First-principles data

Crystal & Symmetry & System & experiment & Method & Remark & Result \\
\hline
cubic NiTaSi & No. 216 & pressurized to 20 GPa & - & HSE06 hybrid DFT & - & lowest optical-branch frequency at the BZ center (negative for an imaginary mode) 277.1 1/cm \\
tetragonal HgPtTi & No. 129 & +3.6% [100]/[001] shear strain & - & HISS & - & lowest optical-branch frequency at the BZ center (negative for an imaginary mode) 38.72 1/cm \\
rocksalt magnesium selenide & - & -4.5% [111] uniaxial strain & unstrained MgSe (rock salt, Fm-3m): refractive index = 2.44 (at 589 nm); unstrained MgSe (rock-salt, Fm-3m): electronic permittivity = 5.95 & DFT-LDA & - & lowest optical-branch frequency at the BZ center (negative for an imaginary mode) 205.3 1/cm; ⟨ε$_{∞}$⟩ 6.758; mean long-wavelength refractive index 2.600; Δn (n$_{e}$ − n$_{o}$) -0.011 \\
monoclinic ordered K$_{0.5}$Rb$_{0.5}$TlO & No. 8 & biaxial ε$_{∥}$ = -2.4%, (010) plane & - & DFT (PBEsol) & - & lowest optical-branch frequency at the BZ center (negative for an imaginary mode) 51.91 1/cm; ⟨ε$_{∞}$⟩ 5.222; mean long-wavelength refractive index 2.285 \\
orthorhombic Ag$_{4}$Au$_{3}$ & No. 71 & - & - & r2SCAN meta-GGA & - & lowest optical-branch frequency at the BZ center (negative for an imaginary mode) 34.69 1/cm \\
tetragonal CoTa$_{2}$ & No. 140 & biaxial ε$_{∥}$ = -3%, (001) plane & - & BEEF-vdW & - & lowest optical-branch frequency at the BZ center (negative for an imaginary mode) 106.8 1/cm \\
triclinic SrBaB$_{2}$O$_{5}$ & No. 1 & - & - & MACE-MPA-0 (machine-learned potential) & - & lowest optical-branch frequency at the BZ center (negative for an imaginary mode) 88.51 1/cm \\
orthorhombic AgNaTe & No. 67 & - & - & MACE-MPA-0 (machine-learned potential) & doubtful: it relaxed to a cell whose proportions differ from the given one's by over 8% & lowest optical-branch frequency at the BZ center (negative for an imaginary mode) 34.34 1/cm \\